DFT results

r2SCAN+rVV10 gives InHfBr3F2 (Cm) a net magnetization of 0.0 μB/atom.
r2SCANh gives TcLi$_{2}$Cl$_{6}$ (P-31m) a highest magnetic moment on any atom of 2.08 Bohr magnetons, a saturation magnetization of 0.00 T and a lowest energy among non-FM spin configurations, referenced to FM of -12 meV per magnetic atom.
r2SCAN+rVV10 gives LaLiCs$_{2}$I$_{6}$ (I4/m) a net magnetization of 0.0 μB/atom.
Boltzmann equation in PET-MAD, on a structure that the potential relaxed and DFT didn't predicts that PdLi$_{2}$O$_{2}$ (Immm) (temperature: 300) has a relative coherence contribution to the lattice thermal conductivity at 300 K (BTE, machine-learned potential) of 1 %, a four-phonon scattering fraction for heat-carrying phonons at 300 K (BTE, MLIP) of 9 % and a MFP below which phonons contribute 50% of κ$_{lat}$ at 300 K (ML potential, BTE) of 30.4 nm.
r2SCAN+rVV10 gives AcTe$_{2}$S (Cmcm) a photon-energy span of the optically clear window above the lowest-lying plasmon mode of 0.00 eV, a spectral width of the hyperbolic region of 2.70 eV, a CIE 1976 a,b chroma of 12, a CIE 1976 lightness (L*) of 82, a color coordinate a* of -3 and a b* of 12.
r2SCAN+rVV10 gives NaB$_{2}$F$_{7}$ (C2/c) a density ρ of 2.21 g cm⁻³, a formation energy ΔE$_{cp}$ relative to the most competing phases of 8 meV/atom and a cohesive energy of 5.12 eV per atom.
r2SCAN+rVV10 gives IBr$_{2}$Cl (P2$_{1}$/m) a formation energy of -0.1 eV per atom.
Measurements on BaF2 (Fm-3m) find a formation enthalpy of -1200 kJ/mol (298 K). r2SCAN+rVV10 predicts that BaF$_{2}$ (P-3m1) has a formation energy of -4.0 eV per atom.
r2SCAN gives Ni$_{2}$RbSe$_{3}$ (R-3m) a calculated E$_{g}$ of 0.5 eV.
r2SCAN gives RhYH$_{4}$ (Cmcm) an atomic volume of 9 Å³ per atom.
r2SCAN with spin-orbit coupling gives MoGeAs (C2/m) an E$_{inv}$ (r2SCAN, negative for inverted bands) of 0.13 eV.
r2SCAN predicts that CsZnSbS$_{3}$O$_{12}$ (P6$_{3}$) has a density ρ of 3.72 g cm⁻³ and a cohesive energy of 4.20 eV per atom.